Simulation summary

Task: estimate the r²SCAN ΔSCF on r²SCAN+rVV10 geometries result for a surface Cu atom (bonded to 9 Cu, and to Mo of the adsorbate; level with the adsorbate-free surface's top heavy atom) beside the adsorbed product of the step MoCl4* → MoCl3* + Cl* (earlier: MoCl5 dissociates at its bond to Cl) on bare Cu(111) (coverage 1.14 per nm²) (remark: its lab check passed, but had no case like this; the product may have lower forms).
Answer: Cu 2p3/2 core-level binding energy (CLBE, Fermi-level reference, aligned to one measured peak) 932.63 eV, Cu 2p3/2 relative binding energy (substrate line set to zero) -0.17 eV, Cu 2p3/2 core-level shift excluding final-state screening, relative to the same line of the substrate -0.30 eV and core-hole screening contribution to the Cu 2p3/2 BE shift relative to the substrate signal 0.13 eV